InGaZnO₄ (amorphous, quench rate = 3 K/ps), 24 Zn atoms, no defects, quench #5; LAK on r2SCAN geometries (remark: such values missed their lab check; a learned potential made the glass); overall mean magnitude of the ⁶⁷Zn NMR quadrupolar coupling C_Q 22.2 MHz; magnitude of the ⁶⁷Zn quadrupole coupling constant C_Q averaged over the 15 atoms with 4 O nearest neighbors 23.4 MHz; magnitude of the ⁶⁷Zn quadrupole coupling constant C_Q averaged over the 9 atoms with 5 O nearest neighbors 20.4 MHz